With r2SCAN meta-GGA, we obtain for ordered AlSb$_{0.5}$P$_{0.5}$ [I$\bar{4}$2d, #122] (under 0.5 GPa) a mean atomic volume of 25.6 A^3/atom. Calculations on ZrTa2Fe3 [P4/mmm] with PET-OMat-S (machine-learned potential) yield a mean atomic volume of 14.9 A^3/atom. With DFT-LDA, we obtain for Np1 Os2 Si2 [I4/mmm, #139] a magnetic moment per atom of 0.64 μB per atom. With DFT (PBEsol), we obtain for Al1 Co1 Ru1 Zr1 [F$\bar{4}$3m, #216] a formation energy per atom of -0.62 eV atom⁻¹.